Calculated properties

Crystal  Case  Method  Remark  Result
bare TiN(100) slab  reaction Ru(tmm)(CO)3 → Ru(tmm)(CO)2* + CO* (Ru(tmm)(CO)3 = tricarbonyl(trimethylenemethane)ruthenium) at a full inhibitor layer of ethanol (bound by EtOH → C2H5O* + ½ H2; 6.7 per nm²), 1.78 nm² cell, gas at 10 Pa  transition-state theory on r2SCAN+rVV10  not checked against measurements; its electronic state is in doubt; with estimated vibrations  Arrhenius activation energy of the surface reaction starting from the adsorbed state at 250 °C 2.30 eV; log10 of the frequency factor for reaction of the adsorbed molecule in s⁻¹ at 250 °C 11.3; log10 k_fwd (k_fwd in s⁻¹, adsorbed reactant) at 250 °C -10.9; log10 of the forward rate per site in s⁻¹ at 250 °C, ignoring the reverse reaction -21.4
clean W(110) surface  reaction C5H7O2* + H2 → Hacac + H* at a full inhibitor layer of acetylacetone (enol) (bound by Hacac → C5H7O2* + ½ H2; 2.7 per nm²), 1.48 nm² cell, gas at 10 Pa  transition-state theory on rev-vdW-DF2//r2SCAN+rVV10  r2SCAN+rVV10 missed its lab check on layers' densities and losses  Arrhenius activation energy of the surface reaction starting from the adsorbed state at 250 °C 0.48 eV; log10 k_fwd (k_fwd in s⁻¹, adsorbed reactant) at 250 °C 5.5; base-10 logarithm of the reverse rate coefficient in s⁻¹ at 250 °C 8.5; Arrhenius activation energy for desorption of the gaseous product at 250 °C 2.17 eV; log10 of the desorption rate constant of the gaseous product in s⁻¹ at 250 °C -0.3; log10 of the reactive sticking coefficient at 250 °C -16.1
clean Ru(0001) surface  reaction Hf(NMe2)4 → C8H23HfN4* + H* (by C-H scission; Hf(NMe2)4 = tetrakis(dimethylamido)hafnium) at a full inhibitor layer of acetic acid (bound by AcOH → C2H3O2* + ½ H2; 7.6 per nm²), 1.57 nm² cell, gas at 10 Pa  transition-state theory on rev-vdW-DF2//r2SCAN+rVV10  not checked against measurements; a higher saddle may lie on the way; the inhibitors move aside, over an unknown barrier; with estimated vibrations  Arrhenius activation energy of the surface reaction starting from the adsorbed state at 250 °C 2.80 eV; log10 k_fwd (k_fwd in s⁻¹, adsorbed reactant) at 250 °C -18.3; log10 of the reactive sticking coefficient at 250 °C -33.8
a-SiO2 with an OH site density of 4.1 sites/nm²  reaction O-H* + HfCp(OMe)3 → O-Hf(C5H5)(OMe)2* + MeOH (HfCp(OMe)3 = (cyclopentadienyl)trimethoxohafnium) at a full inhibitor layer of bis(dimethylamino)dimethylsilane (bound by SiMe2(NMe2)2 + H* → SiC4H12N* + C2H7N; 2.1 per nm²), less one molecule per cell,, 1.45 nm² cell, gas at 10 Pa  transition-state theory on optB88-vdW//r2SCAN+rVV10  not checked against measurements; one patch of a glass that a learned potential made; the reference layer relaxed to a lower form; the slab has a lower form; with estimated vibrations  Arrhenius activation energy of the surface reaction starting from the adsorbed state at 250 °C 0.23 eV; log10 k_fwd (k_fwd in s⁻¹, adsorbed reactant) at 250 °C 6.9; base-10 logarithm of the reverse rate coefficient in s⁻¹ at 250 °C 10.2; log10 of the reactive sticking coefficient at 250 °C -1.4
clean Cu(111) surface  reaction Hf(NMe2)4 → C8H23HfN4* + H* (by C-H scission; Hf(NMe2)4 = tetrakis(dimethylamido)hafnium) at a full inhibitor layer of trichloro(propyl)silane (bound by Si(nPr)Cl3 → SiC3H7Cl2* + Cl*; 2.0 per nm²), 1.48 nm² cell, gas at 10 Pa  transition-state theory on optB88-vdW//r2SCAN+rVV10  not checked against measurements; an unconfirmed saddle; the inhibitors move aside, over an unknown barrier; with estimated vibrations  Arrhenius activation energy of the surface reaction starting from the adsorbed state at 250 °C 0.24 eV; log10 k_fwd (k_fwd in s⁻¹, adsorbed reactant) at 250 °C 7.6; base-10 logarithm of the reverse rate coefficient in s⁻¹ at 250 °C 8.5; log10 of the reactive sticking coefficient at 250 °C -3.6
clean Mo(110) surface  reaction MoO2Cl2 → MoO2Cl* + Cl* at a full inhibitor layer of HCOOH (bound by HCOOH → CHO2* + ½ H2; 7.2 per nm²), less one molecule per cell,, 1.54 nm² cell, gas at 10 Pa  transition-state theory on optB88-vdW//r2SCAN+rVV10  not checked against measurements; with estimated vibrations  Arrhenius activation energy of the surface reaction starting from the adsorbed state at 400 °C 0.83 eV; log10 k_fwd (k_fwd in s⁻¹, adsorbed reactant) at 400 °C 7.0; base-10 logarithm of the reverse rate coefficient in s⁻¹ at 400 °C 13.0; log10 of the forward rate per site in s⁻¹ at 400 °C, ignoring the reverse reaction 4.2
a-Al2O3 with an OH site density of 7.2 sites/nm²  reaction O-H* + HfCp2Me2 → O-Hf(C5H5)2Me* + CH4 (HfCp2Me2 = bis(cyclopentadienyl)dimethylhafnium), 1.11 nm² cell, gas at 10 Pa  transition-state theory on optB88-vdW//r2SCAN+rVV10  r2SCAN+rVV10 missed its lab check on sticking probabilities; includes a surface proton's move; one patch of a glass that a learned potential made; the slab has a lower form  Arrhenius activation energy of the surface reaction starting from the adsorbed state at 250 °C 0.13 eV; log10 k_fwd (k_fwd in s⁻¹, adsorbed reactant) at 250 °C 11.8
bare Ge(100) in the p(2×2) buckled-dimer reconstruction  reaction GeH4 → GeH3* + H*, 1.28 nm² cell, gas at 10 Pa  transition-state theory on optB88-vdW//r2SCAN+rVV10  r2SCAN+rVV10 missed its lab check on sticking probabilities; a lower path may exist  Arrhenius activation energy of the surface reaction starting from the adsorbed state at 250 °C 0.56 eV; log10 k_fwd (k_fwd in s⁻¹, adsorbed reactant) at 250 °C 6.8; base-10 logarithm of the reverse rate coefficient in s⁻¹ at 250 °C -0.9; log10 of the forward rate per site in s⁻¹ at 250 °C, ignoring the reverse reaction -0.8
amorphous HfO2 with 6.7 OH per nm²  reaction O-H* + Ru(tmm)(CO)3 → O-Ru(CO)3(tmm·H)* (Ru(tmm)(CO)3 = tricarbonyl(trimethylenemethane)ruthenium) at a full inhibitor layer of 3-hexyne (bound by hexyne + H* → C6H11*; 2.5 per nm²), 1.19 nm² cell, gas at 10 Pa  transition-state theory on r2SCAN+rVV10  not checked against measurements; one patch of a glass that a learned potential made; with estimated vibrations  Arrhenius activation energy of the surface reaction starting from the adsorbed state at 250 °C 2.61 eV; log10 of the frequency factor for reaction of the adsorbed molecule in s⁻¹ at 250 °C 11.9; log10 k_fwd (k_fwd in s⁻¹, adsorbed reactant) at 250 °C -13.2; base-10 logarithm of the reverse rate coefficient in s⁻¹ at 250 °C 0.8; log10 of the forward rate per site in s⁻¹ at 250 °C, ignoring the reverse reaction -21.7
amorphous Si3N4 with 4.3 NH2 and 4.3 NH per nm²  reaction [C6H4N3]* + MoCl5 → Cl* + [C6H4N3]MoCl4 at a full inhibitor layer of benzotriazole (bound by benzotriazole + NH2* → C6H4N3* + NH3; 3.4 per nm²), 1.16 nm² cell, gas at 10 Pa  transition-state theory on HSE06-D3(BJ)//r2SCAN+rVV10  not checked against measurements; from a constrained structure, not a true saddle; its edge-sharing tetrahedra may be unusually reactive; one patch of a glass that a learned potential made; the slab has a lower form; with estimated vibrations  Arrhenius activation energy of the surface reaction starting from the adsorbed state at 400 °C 1.28 eV; log10 k_fwd (k_fwd in s⁻¹, adsorbed reactant) at 400 °C 1.1; base-10 logarithm of the reverse rate coefficient in s⁻¹ at 400 °C 6.5; log10 of the reactive sticking coefficient at 400 °C -10.3
pristine Si0.5Ge0.5(100) with tilted dimers in a p(2×2) arrangement  reaction SiH3Me → SiH2Me* + H* (SiH3Me = methylsilane), 1.22 nm² cell, gas at 10 Pa  transition-state theory on HSE06-D3(BJ)//r2SCAN+rVV10  r2SCAN+rVV10 missed its lab check on sticking probabilities; a lower path may exist; one random arrangement of the alloy  Arrhenius activation energy of the surface reaction starting from the adsorbed state at 250 °C 0.47 eV; log10 k_fwd (k_fwd in s⁻¹, adsorbed reactant) at 250 °C 8.2; base-10 logarithm of the reverse rate coefficient in s⁻¹ at 250 °C -4.2; log10 of the forward rate per site in s⁻¹ at 250 °C, ignoring the reverse reaction 3.3